| Compound | Symmetry | Functional | G-modulus [GPa] | Young modulus [GPa] | Transverse contraction ratio | ρ_calc [g/cc] | Bulk modulus under hydrostatic loading [GPa] | Universal anisotropic index |
|---|---|---|---|---|---|---|---|---|
| C12H10N2S2 | #4 | r2SCAN+rVV10 | 5.3 | 13.8 | 0.29 | 1.46 | 10.7 | 2.6 |